AgCsF3 perovskite, ε_biax = +4.5% in the (001) plane, all other strains zero
functional: DFT-PBE
electronic density of states near the Fermi level (within about 0.2 eV): 0.207 states/eV per atom
mean biaxial stress (tension positive): 1.412 GPa

WTiO4 [I-4m2], -1.5% biaxial strain in the (001) plane
functional: rSCAN
electronic density of states near the Fermi level (within about 0.2 eV): 0.264 states/eV per atom
strain-induced change in total energy: 13.04 meV atom⁻¹
mean biaxial stress (tension positive): -12.60 GPa

CPbSiSn [Pmm2]
functional: DFT-r2SCAN
electronic density of states near the Fermi level (within about 0.2 eV): 0.242 states/eV per atom
avg. Fermi velocity vF: 9.495 10⁵ m/s

CuPSr [P63/mmc]
functional: DFT (LDA)
electronic density of states near the Fermi level (within about 0.2 eV): 0.126 states/eV per atom